First-principles data

## single W adatom on Cu(111) with 0.25 ML Cr substituted into the top layer
transition-state theory on PBEsol results
remark: not checked against measurements; a lower route may have been missed; functionals disagree on its spin; the added element's arrangement is assumed
single-path hopping rate in the most favorable direction at 25 °C: 2.9e-09 s⁻¹
single-path hopping rate in the most favorable direction at 100 °C: 4.2e-05 s⁻¹
single-path hopping rate in the most favorable direction at 250 °C: 2.4 s⁻¹
single-path hopping rate in the most favorable direction at 400 °C: 1000 s⁻¹

## isolated Ti adatom on Pt(100)
transition-state theory on RPBE with r2SCAN+rVV10's prefactor results
remark: the same calculation in r2SCAN+rVV10 missed its lab check on barriers; the adatom is metastable, as it's lower once it enters or rearranges the surface
single-path hopping rate in the most favorable direction at 25 °C: 2.4e-10 s⁻¹
single-path hopping rate in the most favorable direction at 100 °C: 6.9e-06 s⁻¹
single-path hopping rate in the most favorable direction at 250 °C: 0.85 s⁻¹
single-path hopping rate in the most favorable direction at 400 °C: 570 s⁻¹